* reaction Hf(N(CH3)2)(NH3)(Cp)* → Hf(HN(CH3)2)(NH2)(Cp)* on Hf/N-terminated HfN(100): harmonic transition-state theory on optB88-vdW//rev-vdW-DF2 (remark: the same calculation in rev-vdW-DF2 missed its lab check on barriers; only an estimate, as no saddle converged) log10 of the forward rate constant in s⁻¹ (200 °C) 0.4, log10 of the forward rate constant in s⁻¹ (300 °C) 2.7, log10 of the forward rate constant in s⁻¹ (400 °C) 4.3, log10 of the backward rate constant in s⁻¹ (300 °C) 1.6
* reaction CuI* + H* → Cu* + HI* on Al-terminated θ-CuAl2(001) precovered with 19.2 H per nm², in-plane cell area 1.46 nm²: harmonic transition-state theory on r2SCAN+rVV10//rev-vdW-DF2 (remark: the same calculation in rev-vdW-DF2 missed its lab check on clean surfaces' barriers; the layer rearranges into a higher form than its reference, and a lower one may exist; the path's real top is probably higher; only an estimate, as no saddle converged) log10 of the forward rate constant in s⁻¹ (200 °C, per site at unit coverages) -9.0, log10 of the forward rate constant in s⁻¹ (300 °C, per site at unit coverages) -5.3, log10 of the forward rate constant in s⁻¹ (400 °C, per site at unit coverages) -2.6